Formula	Symmetry	Case	Theory	Remark	Result
Mo<sub>2</sub>NbSe<sub>8</sub>W	No. 187	arsenic at the selenium position (site 4 of 4), 1-in-24 replacement	PET-OMat-S (machine-learned potential)	doubtful: it includes the strain energy of another functional's geometry	substitutional energy 1.2 eV
Hf<sub>2</sub>S<sub>4</sub>Te<sub>2</sub>Zr	-	neutral hafnium vacancy in a sheet, supercell of 36 atoms	r²SCAN	-	valence band maximum below the vacuum level 6.0 eV